Simulation summary

Sr3InCrO6 in R-3c; DFT-r2SCAN; shear modulus: 69 GPa; Young's modulus: 174 GPa
ScMg3 in Pm-3m; DFT-r2SCAN; volume: 23 Å³ per atom
Pm2Eu in I4/mmm; DFT-r2SCAN; formation energy: 0.0 eV per atom
TbCu3Te3 in R-3; DFT-r2SCAN; volume: 24 Å³ per atom